Calculated properties

formula & space group & system & theory & result & experimental value \\
\hline
La2Co3Ge5 & Ibam & - & PBE & net magnetic moment μ 0.07 Bohr magnetons per atom & - \\
PtSn$_{4}$ & Ccce, no. 68 & - & r²SCAN & bulk modulus K 71 GPa & - \\
Ti$_{2}$AlSi & I4/mmm, no. 139 & - & PBE & average volume per atom 15.2 Å^3/atom & - \\
MgAu4Sn5 & P3m1 & - & r²SCAN & net magnetic moment μ 0.00 Bohr magnetons per atom & - \\
Tl$_{2}$Ag$_{2}$SnTe$_{4}$ & P2/c, no. 13 & - & HSE06 & calculated minimum vertical gap between the valence and conduction bands 0.63 eV & - \\
CoMnF$_{6}$ & R$\bar{3}$, no. 148 & - & harmonic phonons (r2SCAN+U, with PBE+U's Born charges) & lowest optical phonon frequency at Γ from r2SCAN+U (negative if imaginary) 134 cm⁻¹; max. phonon frequency at q = 0 (r2SCAN+U, without NAC) 595 cm⁻¹; min ω$_{ph}$(q) over cell-doubling q (r2SCAN+U, < 0 if imaginary) 76 cm⁻¹; imaginary soft-mode frequency from r2SCAN with a Hubbard U correction (most negative value, 0 if none) 0 cm⁻¹; highest lattice vibrational frequency from r2SCAN with a Hubbard U correction 697 cm⁻¹; centroid of the r2SCAN+U phonon DOS 317 cm⁻¹ & - \\
Ba$_{2}$MgCdGe$_{2}$ & Pmc2$_{1}$, no. 26 & - & PBE & average volume per atom 28.8 Å^3/atom & - \\
FeTe & Amm2, no. 38 & - & r²SCAN & largest atom-resolved magnetic moment 3.12 Bohr magnetons; magnetic polarization J 0.00 T; Fermi-level spin polarization magnitude 0.0 %; energy by which FM order is favored over the best competing order -100 meV per magnetic atom & FeTe (P4/nmm): ordered moment 2 μB (for Fe, approximate value, slight excess Fe, neutron diffraction) \\
cubic perovskite RbHgF$_{3}$ & - & - & r2SCAN+rVV10 & formation energy per atom -2.19 eV/atom & - \\
YH$_{2}$Cl & P2$_{1}$/m, no. 11 & - & G0W0@r2SCAN & calculated direct–fundamental quasiparticle gap difference (G₀W₀, electron–hole interaction neglected) 0.03 eV & - \\
YNiGe & Pnma & - & PBE & density ρ 6.81 g/cm³; energy relative to the most stable decomposition products -39 meV per atom; E$_{coh}$ per atom 5.04 eV/atom; density of states at the Fermi energy 0.59 per eV per atom & - \\
Ca$_{2}$CuO$_{3}$ & Immm, no. 71 & - & r²SCAN & net magnetic moment μ 0.00 Bohr magnetons per atom & - \\
NiMn2O4 & Imma & start: HSE06 & G0W0@HSE06 & E$_{g}$ (G0W0/HSE06) 1.81 eV; spin-conserving E$_{g}$^dir (G0W0/HSE06) 2.07 eV; energy separation between spin-up and spin-down conduction band minima from one-shot GW on HSE06 0.92 eV; splitting between majority- and minority-spin valence band edges in HSE06-based G0W0 0.38 eV & - \\
Gd$_{3}$GaS$_{6}$ & Cmc2$_{1}$, no. 36 & - & PBE & average volume per atom 23.8 Å^3/atom & - \\
TlAu$_{3}$S$_{2}$ & R$\bar{3}$m, no. 166 & - & HSE06 & calculated minimum vertical gap between the valence and conduction bands 1.94 eV & - \\
RaBr$_{2}$ & Pnma, no. 62 & - & PBE & density ρ 5.63 g/cm³; E$_{coh}$ per atom 3.56 eV/atom & density 5.79 g/cm³ \\
WCoSi & P4122 & - & r²SCAN & largest atom-resolved magnetic moment 0.87 Bohr magnetons; magnetic polarization J 0.30 T; Fermi-level spin polarization magnitude 31 %; energy by which FM order is favored over the best competing order 24 meV per magnetic atom & - \\
AuCdAl & P4/nmm & - & r²SCAN & calculated band gap 0.00 eV & - \\
Tl5Te2Br & I4/mcm & - & r2SCAN+rVV10 & density ρ 8.59 g/cm³; energy relative to the most stable decomposition products -23 meV per atom; E$_{coh}$ per atom 2.79 eV/atom & - \\
MnVN$_{2}$ & C2/m, no. 12 & - & r²SCAN & largest atom-resolved magnetic moment 3.21 Bohr magnetons; magnetic polarization J 0.00 T; Fermi-level spin polarization magnitude 0.0 %; energy by which FM order is favored over the best competing order -125 meV per magnetic atom & - \\
K$_{3}$Lu$_{5}$O$_{9}$ & P$\bar{3}$1m, no. 162 & - & HSE06 & density ρ 7.24 g/cm³; energy relative to the most stable decomposition products 69 meV per atom & - \\
CeCr3Re4O12 & Im-3 & - & r2SCAN+U & calculated band gap 0.00 eV & - \\
NaCl-type ThGe & - & - & r2SCAN+rVV10 & net magnetic moment μ 0.00 Bohr magnetons per atom & - \\
hexagonal UAg$_2$Cl$_6$ & P$\bar{6}$ & - & r2SCAN+rVV10 & net magnetic moment μ 0.00 Bohr magnetons per atom & - \\
Li$_{2}$Mn$_{9}$O$_{16}$ & P$\bar{4}$, no. 81 & - & r2SCAN+U & formation energy per atom -1.98 eV/atom & - \\
Mn$_{7}$In$_{2}$O$_{10}$ & R3m, no. 160 & - & r2SCAN+U & largest atom-resolved magnetic moment 4.06 Bohr magnetons; magnetic polarization J 0.23 T; Fermi-level spin polarization magnitude 47 %; energy by which FM order is favored over the best competing order -62 meV per magnetic atom & - \\
Zr$_{9}$Ti$_{3}$Al$_{4}$ & P$\bar{6}$m2, no. 187 & - & r²SCAN & calculated band gap 0.00 eV & - \\
Ni$_{2}$AuIn$_{4}$Ga & R$\bar{3}$m, no. 166 & - & r²SCAN & modulus of rigidity (G) 35 GPa; Young's modulus (Y) 94 GPa & - \\
ZrMo$_{2}$O$_{8}$ & C2/m, no. 12 & - & GW (G0W0@r2SCAN) & calculated band gap 4.79 eV & - \\
MoO$_{2}$Cl$_{2}$ & Fmm2, no. 42 & - & PBE & formation energy per atom -1.50 eV/atom & MoO2Cl2 (phase not stated): formation enthalpy -173.1 kcal/mol \\
CaGa$_{2}$Se$_{4}$ & I422, no. 97 & - & r2SCAN+rVV10 & net magnetic moment μ 0.00 Bohr magnetons per atom & - \\
Hf4TiN4Cl & P-3m1 & - & PBE & average volume per atom 13.7 Å^3/atom & - \\